Calculated properties

Calculations on a neutral Ag vacancy in Ag4Mg14InSbTe20 (space group I-4) (Ag-rich) with r²SCAN+rVV10 yield an energy of formation of 1.1 eV. Calculations on neutral V(Ag) in monoclinic Ag4Tl5LiS10 (space group Pc, no. 7) (silver-rich environment) with r²SCAN+rVV10 yield an energy of formation of 1.1 eV. With r2SCAN, we obtain for a neutral In vacancy in In2Nb4N3 (space group R-3m) (In-rich) an energy of formation of 1.1 eV. With r2SCAN, we obtain for neutral V(O) in monoclinic ordered CaHf0.5Ti0.5O3 (space group P21/c, no. 14) (oxygen-rich environment) an energy of formation of 6.8 eV. With r2SCAN, we obtain for neutral V(O) in trigonal Ir2MgO6 (space group P321, no. 150) (oxygen-rich environment) an energy of formation of 3.3 eV. With r2SCAN, we obtain for neutral V(In) in tetragonal In2AgZr5 (space group I4/mcm, no. 140) (indium-rich environment) an energy of formation of 3.1 eV. With r2SCAN, we obtain for a neutral N vacancy in V3N2 (space group R-3c) (N-rich) an energy of formation of 2.6 eV. Calculations on neutral V(Te) in tetragonal AgYTe2 (space group P-421m, no. 113) (tellurium-rich environment) with r²SCAN+rVV10 yield an energy of formation of 3.1 eV. With r2SCAN, we obtain for neutral V(Ni) in tetragonal PdNiTi6 (space group P4mm, no. 99) (nickel-rich environment) an energy of formation of 1.6 eV. With r2SCAN, we obtain for neutral V(N) in rhombohedral Hf6ScLu7N14 (space group R-3, no. 148) (nitrogen-rich environment) an energy of formation of 4.5 eV. With r2SCAN, we obtain for neutral V(Pd) in cubic In2Pd (space group Pm-3m, no. 221) (palladium-rich environment) an energy of formation of 0.9 eV. Calculations on a neutral Te vacancy in Ba3Si4Te (space group Pnma) (Te-rich) with r2SCAN yield an energy of formation of 4.1 eV. With r2SCAN, we obtain for a neutral O vacancy in BaNiO3 (space group P63/mmc) (O-rich) an energy of formation of 0.5 eV. Calculations on neutral V(Ta) in corundum-type Ta2Mg4O9 (tantalum-rich environment) with r2SCAN yield an energy of formation of 16.0 eV. Calculations on neutral V(N) in orthorhombic Zr2ThN4 (space group Pnma, no. 62) (nitrogen-rich environment) with r2SCAN yield an energy of formation of 2.2 eV. With r2SCAN, we obtain for neutral V(Ga) in tetragonal GaBe2CuSe4 (space group I-4, no. 82) (gallium-rich environment) an energy of formation of 3.5 eV.